{"formula": "Cu9NiPt2", "sg": "P4/mmm", "xc": "PBEsol", "remark": "doubtful", "density of states within about 0.4 eV of the Fermi level [states/eV per atom]": 0.482}
{"formula": "Co2Sc3Si3", "sg": "Cmcm", "case": "P = 10 GPa", "xc": "WC", "density of states within about 0.4 eV of the Fermi level [states/eV per atom]": 0.641}
{"formula": "CoNiSi4", "sg": "R-3m", "xc": "PBE", "density of states within about 0.4 eV of the Fermi level [states/eV per atom]": 0.220}
{"formula": "MoS8Sn2Ta", "sg": "Pmm2", "case": "(010) in-plane biaxial strain of -0.5%", "xc": "PBE+D3(BJ)", "density of states within about 0.4 eV of the Fermi level [states/eV per atom]": 0.391, "energy relative to the unstrained cell [meV/atom]": 0.470, "mean in-plane stress, positive in tension [GPa]": -0.745}
{"formula": "AlBGaP3", "sg": "P6_3mc", "xc": "optB88-vdW", "density of states within about 0.4 eV of the Fermi level [states/eV per atom]": 0.343}
{"formula": "Co4Hf4Si7", "sg": "I4/mmm", "case": "-2% biaxial strain in the (001) plane", "xc": "PBE", "density of states within about 0.4 eV of the Fermi level [states/eV per atom]": 0.470, "energy relative to the unstrained cell [meV/atom]": 16.10, "mean in-plane stress, positive in tension [GPa]": -9.395}
{"formula": "LiZnC12", "sg": "P6/mmm", "case": "+0.8% biaxial strain in the (11-20) plane", "xc": "PBEsol", "density of states within about 0.4 eV of the Fermi level [states/eV per atom]": 0.135}
{"formula": "spinel O4V3", "case": "(001) in-plane biaxial strain of +1.2%", "xc": "MS2", "remark": "doubtful: the cell isn't fully relaxed", "density of states within about 0.4 eV of the Fermi level [states/eV per atom]": 0.329, "spin polarisation near the Fermi level [%]": 97.63, "largest spin moment on one atom [μB]": 2.220, "energy relative to the unstrained cell [meV/atom]": -11.50, "mean in-plane stress, positive in tension [GPa]": -0.470}
{"formula": "antimony (Sb)", "sg": "P4/mmm", "xc": "LDA", "density of states within about 0.4 eV of the Fermi level [states/eV per atom]": 0.520}
{"formula": "AsGa2N", "sg": "Cm", "case": "(001) in-plane biaxial strain of -0.5%", "xc": "r²SCAN+D4", "density of states within about 0.4 eV of the Fermi level [states/eV per atom]": 0.056}
{"formula": "ZrRuCo5Ge6", "sg": "Cmm2", "case": "+3% biaxial strain in the (010) plane", "xc": "PBEsol", "density of states within about 0.4 eV of the Fermi level [states/eV per atom]": 0.852, "energy relative to the unstrained cell [meV/atom]": 26.85, "mean in-plane stress, positive in tension [GPa]": 9.995}
{"formula": "NbO8Ti3", "sg": "P2/m", "xc": "PBE", "remark": "doubtful", "density of states within about 0.4 eV of the Fermi level [states/eV per atom]": 0.341}